Simulation summary

| formula | system | method | remark | result |
|---|---|---|---|---|
| clean Si(001)-2×1, strained by +1.5% in its plane | neutral As atom on Si's site, calculated in a cell of 2.44 square nanometers | HSE06-D3(BJ)//r2SCAN+rVV10 | a carrier lies partly on the slab's underside; its k-points omit Γ, so the gap may be too wide; the reference's carrier lies at the surface, so it depends on that one's depth | calculated Eg of the slab with As in the top atomic layer 0.80 eV; E_HOMO (vs. vacuum), As in the first atomic layer -5.40 eV; LUS of the slab with As in the top atomic layer vs. E_vac -4.60 eV |
| bilayer of H-WSTe (S-W-Te from the bottom) midway between AbA BcB and AbA CaC stacking | sites labeled bottom to top, uppercase for anions and lowercase for cations | HSE06-D3(BJ) on r2SCAN+rVV10 geometries | not checked against measurements; sensitive to the layer spacing, which this method didn't relax | energy measured from that of the AbA BcB registry 44.97 meV per unit cell |